Simulation summary

binary-encounter-Bethe (BEB) theory on G0W0 levels//ωB97X-D3(BJ) run on gaseous GaCl(NH2), name: amidochlorogallium (remark: not checked against measurements) finished: ⟨σ_ion v⟩ for Maxwellian electrons at kT_e = 2 eV = 3.3e-16 m³/s, ⟨σ_ion v⟩ for Maxwellian electrons at kT_e = 3 eV = 2.5e-15 m³/s, ⟨σ_ion v⟩ for Maxwellian electrons at kT_e = 5 eV = 1.5e-14 m³/s, ⟨σ_ion v⟩ for Maxwellian electrons at kT_e = 10 eV = 7.1e-14 m³/s
binary-encounter-Bethe (BEB) theory on G0W0 levels//ωB97X-D3(BJ) run on gaseous SiEtCl, name: chloro(ethyl)silicon (remark: not checked against measurements) finished: ⟨σ_ion v⟩ for Maxwellian electrons at kT_e = 2 eV = 4.4e-16 m³/s, ⟨σ_ion v⟩ for Maxwellian electrons at kT_e = 3 eV = 3.3e-15 m³/s, ⟨σ_ion v⟩ for Maxwellian electrons at kT_e = 5 eV = 2e-14 m³/s, ⟨σ_ion v⟩ for Maxwellian electrons at kT_e = 10 eV = 1e-13 m³/s
binary-encounter-Bethe (BEB) theory on G0W0 levels//ωB97X-D3(BJ) run on gaseous HfCl3(NHMe), name: trichloro(methylamido)hafnium (remark: not checked against measurements) finished: ⟨σ_ion v⟩ for Maxwellian electrons at kT_e = 2 eV = 3.7e-16 m³/s, ⟨σ_ion v⟩ for Maxwellian electrons at kT_e = 3 eV = 3.6e-15 m³/s, ⟨σ_ion v⟩ for Maxwellian electrons at kT_e = 5 eV = 2.6e-14 m³/s, ⟨σ_ion v⟩ for Maxwellian electrons at kT_e = 10 eV = 1.4e-13 m³/s
binary-encounter-Bethe (BEB) theory on G0W0 levels//ωB97X-D3(BJ) run on gaseous ScH3, name: scandium trihydride (remark: not checked against measurements) finished: ⟨σ_ion v⟩ for Maxwellian electrons at kT_e = 2 eV = 3.1e-16 m³/s, ⟨σ_ion v⟩ for Maxwellian electrons at kT_e = 3 eV = 2.3e-15 m³/s, ⟨σ_ion v⟩ for Maxwellian electrons at kT_e = 5 eV = 1.3e-14 m³/s, ⟨σ_ion v⟩ for Maxwellian electrons at kT_e = 10 eV = 5.4e-14 m³/s
binary-encounter-Bethe (BEB) theory on G0W0 levels//ωB97X-D3(BJ) run on gaseous SbH2(NH2), name: amidodihydridoantimony (remark: not checked against measurements) finished: ⟨σ_ion v⟩ for Maxwellian electrons at kT_e = 2 eV = 3.7e-16 m³/s, ⟨σ_ion v⟩ for Maxwellian electrons at kT_e = 3 eV = 2.7e-15 m³/s, ⟨σ_ion v⟩ for Maxwellian electrons at kT_e = 5 eV = 1.5e-14 m³/s, ⟨σ_ion v⟩ for Maxwellian electrons at kT_e = 10 eV = 7.1e-14 m³/s
binary-encounter-Bethe (BEB) theory on G0W0 levels//ωB97X-D3(BJ) run on gaseous Ta(NtBu)H3, name: (tert-butylimido)trihydridotantalum (remark: not checked against measurements) finished: ⟨σ_ion v⟩ for Maxwellian electrons at kT_e = 2 eV = 5.1e-16 m³/s, ⟨σ_ion v⟩ for Maxwellian electrons at kT_e = 3 eV = 4.4e-15 m³/s, ⟨σ_ion v⟩ for Maxwellian electrons at kT_e = 5 eV = 2.9e-14 m³/s, ⟨σ_ion v⟩ for Maxwellian electrons at kT_e = 10 eV = 1.5e-13 m³/s
binary-encounter-Bethe (BEB) theory on Hartree-Fock orbitals with an ωB97M-V threshold run on gaseous Cu(nacnac)(C2H4), name: (N,N'-dimethyl-2,4-pentanediiminato)(ethylene)copper (remark: not checked against measurements) finished: ⟨σ_ion v⟩ for Maxwellian electrons at kT_e = 2 eV = 1.4e-15 m³/s, ⟨σ_ion v⟩ for Maxwellian electrons at kT_e = 3 eV = 7.4e-15 m³/s, ⟨σ_ion v⟩ for Maxwellian electrons at kT_e = 5 eV = 3.8e-14 m³/s, ⟨σ_ion v⟩ for Maxwellian electrons at kT_e = 10 eV = 1.8e-13 m³/s
binary-encounter-Bethe (BEB) theory on G0W0 levels//ωB97X-D3(BJ) run on gaseous TeMe(OSiMe3), name: methyl(trimethylsiloxo)tellurium (remark: not checked against measurements) finished: ⟨σ_ion v⟩ for Maxwellian electrons at kT_e = 2 eV = 1.1e-15 m³/s, ⟨σ_ion v⟩ for Maxwellian electrons at kT_e = 3 eV = 6.7e-15 m³/s, ⟨σ_ion v⟩ for Maxwellian electrons at kT_e = 5 eV = 3.8e-14 m³/s, ⟨σ_ion v⟩ for Maxwellian electrons at kT_e = 10 eV = 1.8e-13 m³/s
binary-encounter-Bethe (BEB) theory on G0W0 levels//ωB97X-D3(BJ) run on gaseous Zr(OtBu)2, name: bis(tert-butoxo)zirconium (remark: not checked against measurements; spin-contaminated) finished: ⟨σ_ion v⟩ for Maxwellian electrons at kT_e = 2 eV = 3.3e-15 m³/s, ⟨σ_ion v⟩ for Maxwellian electrons at kT_e = 3 eV = 1.4e-14 m³/s, ⟨σ_ion v⟩ for Maxwellian electrons at kT_e = 5 eV = 6.1e-14 m³/s, ⟨σ_ion v⟩ for Maxwellian electrons at kT_e = 10 eV = 2.6e-13 m³/s
binary-encounter-Bethe (BEB) theory on G0W0 levels//ωB97X-D3(BJ) run on gaseous SbF2Cl, name: chlorodifluoroantimony (remark: not checked against measurements) finished: ⟨σ_ion v⟩ for Maxwellian electrons at kT_e = 2 eV = 1e-16 m³/s, ⟨σ_ion v⟩ for Maxwellian electrons at kT_e = 3 eV = 1.1e-15 m³/s, ⟨σ_ion v⟩ for Maxwellian electrons at kT_e = 5 eV = 9.1e-15 m³/s, ⟨σ_ion v⟩ for Maxwellian electrons at kT_e = 10 eV = 5.5e-14 m³/s
binary-encounter-Bethe (BEB) theory on G0W0 levels//ωB97X-D3(BJ) run on gaseous TeH(OSiMe3), name: hydrido(trimethylsiloxo)tellurium (remark: not checked against measurements) finished: ⟨σ_ion v⟩ for Maxwellian electrons at kT_e = 2 eV = 8e-16 m³/s, ⟨σ_ion v⟩ for Maxwellian electrons at kT_e = 3 eV = 5.5e-15 m³/s, ⟨σ_ion v⟩ for Maxwellian electrons at kT_e = 5 eV = 3.2e-14 m³/s, ⟨σ_ion v⟩ for Maxwellian electrons at kT_e = 10 eV = 1.5e-13 m³/s
binary-encounter-Bethe (BEB) theory on G0W0 levels//ωB97X-D3(BJ) run on gaseous TaMeCl, name: chloro(methyl)tantalum (remark: not checked against measurements; a ground state's spin is unsure) finished: ⟨σ_ion v⟩ for Maxwellian electrons at kT_e = 2 eV = 1e-15 m³/s, ⟨σ_ion v⟩ for Maxwellian electrons at kT_e = 3 eV = 5.8e-15 m³/s, ⟨σ_ion v⟩ for Maxwellian electrons at kT_e = 5 eV = 2.8e-14 m³/s, ⟨σ_ion v⟩ for Maxwellian electrons at kT_e = 10 eV = 1.2e-13 m³/s